Computed values

Within G0W0@ωB97X-D3(BJ)//ωB97X-D3(BJ), gaseous NiCl2(NHMe2) (name: dichloro(dimethylamine)nickel) (remark: not checked against measurements) is found to have an IE of occupied level 31, numbered from the top with degenerate levels merged of 18.3 eV, an IE of occupied level 32, numbered from the top with degenerate levels merged of 22.4 eV, an IE of occupied level 33, numbered from the top with degenerate levels merged of 23.7 eV, an IE of occupied level 34, numbered from the top with degenerate levels merged of 23.9 eV, an IE of occupied level 35, numbered from the top with degenerate levels merged of 24.3 eV and an IE of occupied level 36, numbered from the top with degenerate levels merged of 30.0 eV.